Computed values

the reaction Al(CH3CH(CH2)CH3)* → Al* + CH3CH(CH2)CH3* on Al/Ni-terminated NiAl(110)
functional: rev-vdW-DF2
remark: the saddle has no imaginary mode on a rigid slab
d(Al–C) at the transition state for the bond being cleaved: 3.27 Å
net atomic Bader charges summed over the adsorbate in the transition state: 0.11 e
E_ZPE(TS) − E_ZPE(IS): -0.07 eV

reaction Al(CH3)(Cp)* → Al(CH3)* + (Cp)* on Al/Sc-terminated Al3Sc(111)
functional: rev-vdW-DF2
d(Al–C) at the transition state for the bond being cleaved: 2.33 Å
magnitude of the imaginary vibrational wavenumber at the saddle point, slab kept rigid: 41 cm⁻¹
net atomic Bader charges summed over the adsorbate in the transition state: -0.35 e
E_ZPE(TS) − E_ZPE(IS): 0.00 eV

surface reaction Al(CH3)2Cl2* + Ir(CO)3* ⟶ Ir(CH3)(CO)3* + Al(CH3)Cl2* on the Al/Ir-terminated IrAl(110) slab
functional: rev-vdW-DF2
remark: further bonds break past the saddle
d(Al–C) at the transition state for the bond being cleaved: 1.98 Å
transition-state C–Ir distance for the bond being formed: 2.89 Å
magnitude of the imaginary vibrational wavenumber at the saddle point, slab kept rigid: 76 cm⁻¹
net atomic Bader charges summed over the adsorbate in the transition state: -1.40 e
E_ZPE(TS) − E_ZPE(IS): -0.05 eV

reaction Al(C2H5)2(Cp)* → Al(C2H5)(Cp)* + C2H5* on Al-terminated θ-CuAl2(001)
functional: rev-vdW-DF2
d(Al–C) at the transition state for the bond being cleaved: 2.58 Å
magnitude of the imaginary vibrational wavenumber at the saddle point, slab kept rigid: 48 cm⁻¹
net atomic Bader charges summed over the adsorbate in the transition state: -1.60 e
E_ZPE(TS) − E_ZPE(IS): 0.00 eV

surface reaction CpAl(CH$_{3}$CH(CH$_{2}$)CH$_{3}$)2(ads) → Al(CH$_{3}$CH(CH$_{2}$)CH$_{3}$)2(ads) + Cp(ads) on Al/Co-terminated CoAl(110)
functional: rev-vdW-DF2
remark: the barrier may be too low, as DFT didn't follow the whole path
d(Al–C) at the transition state for the bond being cleaved: 3.33 Å
magnitude of the imaginary vibrational wavenumber at the saddle point, slab kept rigid: 20 cm⁻¹
net atomic Bader charges summed over the adsorbate in the transition state: -0.42 e
E_ZPE(TS) − E_ZPE(IS): 0.02 eV

Al(CH3)I2(ads) → AlI2(ads) + CH3(ads) on Al3Ti(110) with Al termination
functional: rev-vdW-DF2
d(Al–C) at the transition state for the bond being cleaved: 2.58 Å
magnitude of the imaginary vibrational wavenumber at the saddle point, slab kept rigid: 78 cm⁻¹
net atomic Bader charges summed over the adsorbate in the transition state: -1.31 e
E_ZPE(TS) − E_ZPE(IS): -0.01 eV

the reaction Al(CH3CH(CH2)CH3)3F* + TiF3* → Al(CH3CH(CH2)CH3)2F* + Ti(CH3CH(CH2)CH3)F3* on Al-terminated γ-TiAl(110)
functional: rev-vdW-DF2
d(Al–C) at the transition state for the bond being cleaved: 2.29 Å
transition-state C–Ti distance for the bond being formed: 3.41 Å
magnitude of the imaginary vibrational wavenumber at the saddle point, slab kept rigid: 311 cm⁻¹
net atomic Bader charges summed over the adsorbate in the transition state: -2.36 e
E_ZPE(TS) − E_ZPE(IS): 0.01 eV

reaction Al(CH3)2Cl2* + RuCl(CO)3* → Ru(CH3)Cl(CO)3* + Al(CH3)Cl2* on the Al-terminated RuAl(100) surface
functional: rev-vdW-DF2
d(Al–C) at the transition state for the bond being cleaved: 3.11 Å
transition-state C–Ru distance for the bond being formed: 2.60 Å
magnitude of the imaginary vibrational wavenumber at the saddle point, slab kept rigid: 356 cm⁻¹
net atomic Bader charges summed over the adsorbate in the transition state: -2.29 e
E_ZPE(TS) − E_ZPE(IS): -0.02 eV